Simulation summary

- trigonal Al$_{3}$CO$_{2}$ (P3, trigonal), spin-paired calculation: r²SCAN+rVV10 formation enthalpy -1.83 eV atom⁻¹
- defect chalcopyrite ZnGa2Te4 (I-4): r²SCAN+rVV10 formation enthalpy -0.45 eV atom⁻¹